rVV10 gives HfTaSe4 (C2/m) a density of electronic states g(E) within roughly 0.4 eV on either side of the Fermi level of 0.377 states/eV per atom.

r2SCAN meta-GGA gives Hf2MnRu (Fm-3m) (on the lattice of Ta2MnRu) a magnetic moment of 0.07 Bohr magnetons per atom.

HISS predicts that Zn2HfO4 (Imma) has a computed minimum vertical band gap of 5.372 eV, a hole conductivity effective mass (directional harmonic mean) of 1.326 m_e, a Hill shear modulus of 69.20 GPa, a VRH Young's modulus of 182.8 GPa, a VRH Poisson's ratio of 0.321 and a longitudinal sound speed in the polycrystalline material of 5.881 km s⁻¹.

AM05 predicts that B1 scandium nitride has a density of electronic states g(E) within roughly 0.2 eV on either side of the Fermi level of 0.027 states/eV per atom.